According to rev-vdW-DF2, CHC(O)O on Pt(111) has a minimum bond length from adsorbed-species carbon to surface platinum of 2.06 Å, a minimum bond length from adsorbed-species oxygen to surface platinum of 2.03 Å, a d_C–H of the adsorbed species of 1.10 Å, an adsorbate C–C bond length of 1.51 Å and a max. C-O bond length (adsorbate) of 1.32 Å.